First-principles data

r2SCAN+rVV10 shifted to the HSE06 gap predicts that K₄TiS₄ (P4₂/nmc, tetragonal) has a refractive index at 589 nm (across c) of 2.03 and a refractive index at 589 nm (along c) of 2.02.
r2SCAN predicts that MgCoGa (Imma, orthorhombic) has a mean Bader charge (Mg) of 1.58 e, a mean Bader charge (Co) of -0.85 e and a mean Bader charge (Ga) of -0.73 e.
r2SCAN predicts that Ta₂Cu (I4/mcm, tetragonal) has an interband ε2 (0.5 eV) of 95, an interband ε2 (0.75 eV) of 71, an interband ε2 (1 eV) of 48, an interband ε2 (1.25 eV) of 37, an interband ε2 (1.5 eV) of 27 and an interband ε2 (2 eV) of 26.
r2SCAN predicts that Zn₂Si₂SbAs₃ (C2, monoclinic) has a distance to the next valence band of 0.04 eV.